Compound; Functional; Remark; Sheet density [10¹²/cm²]; Mean barrier height [eV]; Least buckling of a nitride plane [Å]; Depth of the electron gas [Å]; Subband splitting [eV]
HfN on nitride planes Al·Al·Ga·Al·Al·Ga on GaN at +0% strain, In in channel plane 2; LDA; planes in order from the GaN; 21.7; 1.15; 0.55; 3.35; 0.856